Calculated properties

* CCl₃F₃Si (C2/m), +1.6% axial strain in the [100] direction: HSE06+D3 theoretical VBM–CBM gap 7.88 eV
* CrB2 (R-3m): HSE06 theoretical VBM–CBM gap 0.00 eV; vs observed: CrB2 (P6/mmm): band gap = 0 eV (a metal, no gap)